ωB97M-V//ωB97X-D3(BJ) gives gaseous ReCl3 (name: rhenium trichloride) (remark: a ground state's spin is unsure; the ion may have a lower form) a Re 5d share of the extra electron's orbital in the relaxed anion of 47 %, a Cl 3p share of the extra electron's orbital in the relaxed anion of 33 %, a Re 6s share of the extra electron's orbital in the relaxed anion of 12 %, a share of the extra electron's orbital in the relaxed anion that lies outside the free atoms' occupied shells of 6 % and a root-mean-square radius of the extra electron's orbital in the relaxed anion of 1.9 Å. ωB97M-V//ωB97X-D3(BJ) gives gaseous ReOCl2 (name: dichlorooxorhenium) a Re 5d share of the extra electron's orbital in the relaxed anion of 86 %, a Cl 3p share of the extra electron's orbital in the relaxed anion of 13 % and a root-mean-square radius of the extra electron's orbital in the relaxed anion of 1.4 Å. ωB97M-V//ωB97X-D3(BJ) predicts that gaseous ReO2H (name: hydridodioxorhenium) has a Re 5d share of the extra electron's orbital in the relaxed anion of 67 %, a Re 6s share of the extra electron's orbital in the relaxed anion of 28 %, a O 2p share of the extra electron's orbital in the relaxed anion of 4 % and a root-mean-square radius of the extra electron's orbital in the relaxed anion of 1.5 Å.